Simulation summary

- h-boron nitride, +0.8% uniaxial strain along [11-20]: PBEsol (remark: doubtful) hole effective mass (harmonic mean over directions) 0.939 m_0
- stishovite (SiO2) in P42/mnm: LDA hole effective mass (harmonic mean over directions) 1.253 m_0
- NaLaTi2O6 in P4/mmm: PBEsol (remark: doubtful) hole effective mass (harmonic mean over directions) 1.177 m_0
- Cs2Pb2ClBr5 in Fmm2, -2.4% biaxial strain in the (010) plane: PBEsol hole effective mass (harmonic mean over directions) 0.231 m_0, strain energy per atom 5.723 meV/atom, mean biaxial stress (tension positive) -1.050 GPa
- trigonal ordered MoSe1.5Te0.5 in P3m1, +1.6% biaxial strain in the (0001) plane, other dimensions held: rev-vdW-DF2 hole effective mass (harmonic mean over directions) 1.085 m_0, strain energy per atom 6.567 meV/atom, mean biaxial stress (tension positive) 3.050 GPa
- Mg2PbSe2S in Cmc21: PBEsol (remark: doubtful) hole effective mass (harmonic mean over directions) 1.179 m_0
- monoclinic In1 O7 Sc1 Si2 in C2, +1% biaxial strain in the (010) plane: PBE hole effective mass (harmonic mean over directions) 2.373 m_0
- orthorhombic ordered Hf0.75Ti0.25O2 in Amm2: PBEsol (remark: doubtful) hole effective mass (harmonic mean over directions) 1.511 m_0
- rhombohedral bismuth indium oxide BiIn3O6 in R3, +2.4% biaxial strain in the (11-20) plane, other dimensions held: PBE (remark: doubtful) hole effective mass (harmonic mean over directions) 2.619 m_0
- rhombohedral As1 Ba3 O8 P1 in R3m: GLLB-SC (remark: doubtful) hole effective mass (harmonic mean over directions) 2.865 m_0
- orthorhombic O6 Sb2 W1 in Aea2: PBEsol hole effective mass (harmonic mean over directions) 1.883 m_0
- zabuyelite (lithium carbonate) in C2/c, -2.25% biaxial strain in the (100) plane, other dimensions held: PBE+D4 (remark: doubtful) hole effective mass (harmonic mean over directions) 5.640 m_0